Simulation summary

La₇AgMn₈O₂₄ (lanthanum silver manganese oxide) (Pm-3m) by r2SCAN+U → average QTAIM charge of Ag 0.69 e, average QTAIM charge of La 2.17 e, average QTAIM charge of Mn 1.86 e, average QTAIM charge of O -1.28 e
Fe₇O₂F₁₄ (P-1) by r2SCAN+U → average QTAIM charge of Fe 1.87 e, average QTAIM charge of O -1.21 e, average QTAIM charge of F -0.76 e